dissociation of SiH₃N(C(CH₃)(NCH(CH₃)₂))(CH(CH₃)₂)* into SiH₂N(C(CH₃)(NCH(CH₃)₂))(CH(CH₃)₂)* and H* on Ni/Si-terminated NiSi(111)
functional: rev-vdW-DF2
Si–H distance in the transition state, breaking bond: 1.55 Å
absolute value of the transition-state imaginary frequency, frozen slab: 159 cm^-1
net adsorbate charge at the transition state from Bader analysis: -0.28 e
zero-point energy correction to the forward activation energy: -0.06 eV

SiH₂F(a) → SiHF(a) + H(a) on the Mo(111) facet
functional: rev-vdW-DF2
Si–H distance in the transition state, breaking bond: 1.83 Å
absolute value of the transition-state imaginary frequency, frozen slab: 554 cm^-1
net adsorbate charge at the transition state from Bader analysis: -0.87 e
zero-point energy correction to the forward activation energy: -0.06 eV

*SiH → *H + *Si on TiSi₂(111) (C54 phase, Si-terminated)
functional: rev-vdW-DF2
Si–H distance in the transition state, breaking bond: 2.11 Å
absolute value of the transition-state imaginary frequency, frozen slab: 593 cm^-1
net adsorbate charge at the transition state from Bader analysis: -0.38 e
zero-point energy correction to the forward activation energy: -0.08 eV

SiH₂OH* → SiHOH* + H* on the Si-terminated Mo₃Si(110) surface
functional: rev-vdW-DF2
Si–H distance in the transition state, breaking bond: 2.32 Å
absolute value of the transition-state imaginary frequency, frozen slab: 445 cm^-1
net adsorbate charge at the transition state from Bader analysis: -0.35 e
zero-point energy correction to the forward activation energy: -0.05 eV

SiH(CH₃)₃(a) → Si(CH₃)₃(a) + H(a) on the Cu(111) facet
functional: rev-vdW-DF2
Si–H distance in the transition state, breaking bond: 1.89 Å
absolute value of the transition-state imaginary frequency, frozen slab: 264 cm^-1
net adsorbate charge at the transition state from Bader analysis: 0.02 e
zero-point energy correction to the forward activation energy: -0.07 eV

the reaction SiH2CH3* → SiHCH3* + H* on Si-terminated hexagonal MoSi2(10-11)
functional: rev-vdW-DF2
Si–H distance in the transition state, breaking bond: 1.86 Å
absolute value of the transition-state imaginary frequency, frozen slab: 406 cm^-1
net adsorbate charge at the transition state from Bader analysis: -0.06 e
zero-point energy correction to the forward activation energy: -0.06 eV

SiH₂F* → SiHF* + H* on the Si-terminated TaSi₂(101̄2) surface
functional: rev-vdW-DF2
remark: the surface itself rearranges
Si–H distance in the transition state, breaking bond: 2.01 Å
absolute value of the transition-state imaginary frequency, frozen slab: 464 cm^-1
net adsorbate charge at the transition state from Bader analysis: -0.62 e
zero-point energy correction to the forward activation energy: -0.09 eV

SiHCH₃* ⟶ SiCH₃* + H* dissociation on the mixed Ru/Si-terminated (110) facet of RuSi (CsCl type)
functional: rev-vdW-DF2
Si–H distance in the transition state, breaking bond: 3.44 Å
absolute value of the transition-state imaginary frequency, frozen slab: 490 cm^-1
net adsorbate charge at the transition state from Bader analysis: 0.42 e
zero-point energy correction to the forward activation energy: -0.08 eV